First-principles data

With HISS, we obtain for HfTiSi (P4/nmm, #129) a calculated band gap of 0.00 eV.
Calculations on TaRh (P4/nmm, #129) with HSE06 yield a calculated band gap of 0.00 eV. As measured, TaRh (phase not stated) has a band gap of 0 eV (a metal, no gap).
Calculations on PbMnBr2I2 (C2/m, #12) with PBEsol+DMFT yield a calculated band gap of 3.01 eV.
Calculations on K2Se2P2TeS (P1) with LDA yield a calculated band gap of 1.21 eV.
With QSGW, we obtain for delafossite AgInO2 (R-3m) a calculated band gap of 2.62 eV. Measurements on AgInO2 (R-3m) find a band gap of 1.9 eV (α, delafossite).
With TASK, we obtain for GeSi3 (Pmma, #51) a calculated band gap of 0.92 eV.
With PBEsol, we obtain for YTiPtPd (F-43m, #216) a calculated band gap of 0.00 eV.
With HSE06, we obtain for ScZrTaO6 (P42nm) (+2.4% biaxial strain in the (001) plane) a calculated band gap of 4.87 eV.
With HSE06, we obtain for Ga3In2P4Sb (Imm2, #44) a calculated band gap of 0.77 eV.
With PBEsol, we obtain for Ta3W2Nb (P4/mmm, #123) a calculated band gap of 0.00 eV.
Calculations on ZnScAsSe (R3m) with HSE06 yield a calculated band gap of 2.30 eV.
With PBEsol, we obtain for GeSiC (Imm2, #44) (-3% uniaxial strain parallel to [100]) a calculated band gap of 0.00 eV.
With r2SCAN0, we obtain for Al5PAs3Sb (R3m, #160) a calculated band gap of 1.88 eV.
With r2SCAN50, we obtain for Rb2NiO2 (I4/mmm) (remark: doubtful: the step to a band edge, which was taken from another method's bands, may not hold here) a calculated band gap of 7.44 eV.
With MS-PBEl, we obtain for monoclinic BaBiO3 (C2/m, #12) a calculated band gap of 0.00 eV.
With BLYP, we obtain for CuHg2GaS4 (I-42m, #121) a calculated band gap of 0.00 eV.
With SCAN0, we obtain for VN (I41md, #109) (remark: doubtful) a calculated band gap of 1.03 eV. Experiment gives VN (NaCl type, Fm-3m) a band gap of 0 eV (a metal, no gap).
With HSE06, we obtain for TaAu (P4/nmm, #129) a calculated band gap of 0.00 eV.
Calculations on K2CdSiTe4 (I-42m, #121) (under +2.4% shear between [110] and [001]) with DD-r2SCANH yield a calculated band gap of 2.28 eV.
Calculations on K2NiF4-type Ba2SnO4 (-1% uniaxial strain parallel to [110]) with TASK yield a calculated band gap of 4.27 eV.
Calculations on Ge9Si5 (R3m, #160) with TM yield a calculated band gap of 0.44 eV.
With HSE06, we obtain for Li2Mg2SbP (P4mm, #99) a calculated band gap of 1.28 eV.
With HSE06, we obtain for Li2HfO3 (Cmmm) a calculated band gap of 5.71 eV.
With r2SCANh, we obtain for GdGaO3 (R-3c, #167) a calculated band gap of 5.65 eV.